When In2Ga5As5Sb2 (R3m) (at 4 GPa) is calculated with r²SCAN, the volume is 24.7 Å³/atom.
When BaMg2LaFe (Imma) (Imma configuration) is calculated with PET-OMat-S (machine-learned potential), the formation energy is 0.14 eV/atom.
We ran r²SCAN on NdMgPO (R-3m) and found that its magnetic moment is 0.75 μB/atom.
When Cr3C2 (Cmcm) ((001) plane strained biaxially by +2%) is calculated with r²SCAN, the density of states within about 0.2 eV of the Fermi level is 0.704 states/eV per atom, the energy relative to the unstrained cell is 12.12 meV/atom and the mean in-plane stress, positive in tension is 10.82 GPa.
When BaAu3Ni2 (P6/mmm) is calculated with r²SCAN, the volume is 19.1 Å³/atom.
When ZnAg7 (Fm-3m) is calculated with SevenNet-0 (machine-learned potential), the formation energy is -0.02 eV/atom.
When Ir2ZnAl (P4/mmm) is calculated with WC (remark: doubtful: it includes the strain energy of another functional's geometry), the energy relative to the Fm-3m order is 15.64 meV/atom.
We ran r²SCAN on Ta3TiMn8In4 (Pm-3m) (remark: doubtful) and found that its calculated band gap is 0.00 eV.